Simulation summary

Sc<sub>2</sub>ZrAlC (P4/mmm, tetragonal) by DFT-HSE06 (remark: doubtful: it includes the strain energy of another functional's geometry) -> ΔE<sub>f</sub> -0.71 eV atom⁻¹
Ca<sub>2</sub>OS (R-3m, rhombohedral) by DFT (LDA) (remark: doubtful: it includes the strain energy of another functional's geometry) -> ΔE<sub>f</sub> -2.68 eV atom⁻¹
ordered Zn<sub>0.25</sub>Cd<sub>0.75</sub>Se (P-43m, cubic) by DFT-HSE06 -> ΔE<sub>f</sub> -0.79 eV atom⁻¹
HfSSe (P-3m1, trigonal) by PET-MAD-S 1.6 (machine-learned potential) (remark: doubtful: it includes the strain energy of another functional's geometry) -> ΔE<sub>f</sub> -1.69 eV atom⁻¹
Al<sub>2</sub>Tl<sub>2</sub>OSe<sub>3</sub> (P3m1, trigonal) by MACE-MPA-0 (machine-learned potential) -> ΔE<sub>f</sub> -0.82 eV atom⁻¹
TiIrCoIn (F-43m) by DFT-HSE06 -> ΔE<sub>f</sub> -0.65 eV atom⁻¹
In<sub>2</sub>Al<sub>2</sub>As<sub>3</sub>Bi (R3m, rhombohedral) by DFT-HSE06 -> ΔE<sub>f</sub> -0.32 eV atom⁻¹
KBrCl2 (P63/mmc) by DFT (LDA) -> ΔE<sub>f</sub> -1.27 eV atom⁻¹
NaScPb<sub>2</sub>O<sub>6</sub> (R3, rhombohedral) by DFT-PBEsol -> ΔE<sub>f</sub> -1.69 eV atom⁻¹
NiAs-type BaO (P63/mmc) by DFT-HSE06 (remark: doubtful: it includes the strain energy of another functional's geometry) -> ΔE<sub>f</sub> -2.59 eV atom⁻¹; vs lab value: BaO (Fm-3m): formation enthalpy -558.2 kJ/mol, or -2.893 eV/atom (298 K)
Cu<sub>2</sub>ZrS<sub>3</sub> (C2/m, monoclinic) by optB88-vdW (remark: doubtful: it includes the strain energy of another functional's geometry) -> ΔE<sub>f</sub> -1.04 eV atom⁻¹
FrMnCl3 (P63/mmc) by DFT-r2SCAN (remark: not the ground state) -> ΔE<sub>f</sub> -1.94 eV atom⁻¹
MgCuInTe<sub>2</sub>S (Cm, monoclinic) by DFT-HSE06 (remark: doubtful: it includes the strain energy of another functional's geometry) -> ΔE<sub>f</sub> -0.67 eV atom⁻¹
Co<sub>2</sub>AgAl (P3m1, trigonal) by DFT-HSE06 -> ΔE<sub>f</sub> -0.08 eV atom⁻¹
Sc<sub>2</sub>Se<sub>3</sub> (R-3c, rhombohedral) by AM05 -> ΔE<sub>f</sub> -1.72 eV atom⁻¹
Pb<sub>3</sub>Ge<sub>2</sub>Si (Imm2, orthorhombic) by PET-MAD-S 1.6 (machine-learned potential) -> ΔE<sub>f</sub> 0.22 eV atom⁻¹
ordered Hg<sub>0.25</sub>Cd<sub>0.75</sub>Se<sub>0.25</sub>Te<sub>0.75</sub> (P3m1, trigonal) by PET-OMat-S (machine-learned potential) -> ΔE<sub>f</sub> -0.41 eV atom⁻¹
AgInSeTe (I2<sub>1</sub>2<sub>1</sub>2<sub>1</sub>, orthorhombic) by SevenNet-0 (machine-learned potential) -> ΔE<sub>f</sub> -0.36 eV atom⁻¹
ordered Pb<sub>2</sub>MgS<sub>1.5</sub>Se<sub>1.5</sub> (C2/m, monoclinic) by DFT-PBEsol -> ΔE<sub>f</sub> -0.77 eV atom⁻¹
Hf<sub>2</sub>MoPd (Fm-3m, cubic) by OFR2 -> ΔE<sub>f</sub> -0.42 eV atom⁻¹
CrAgSe<sub>4</sub> (P2/m, monoclinic) by GAM -> ΔE<sub>f</sub> -0.01 eV atom⁻¹
IrAl<sub>3</sub> (Pm-3n, cubic) by SCAN -> ΔE<sub>f</sub> -0.78 eV atom⁻¹
W3Ge (P4/mmm) by PET-OMAD-S (machine-learned potential) -> ΔE<sub>f</sub> 0.35 eV atom⁻¹
K<sub>2</sub>TiH<sub>6</sub> (P-62m, hexagonal) by MS2 -> ΔE<sub>f</sub> -0.32 eV atom⁻¹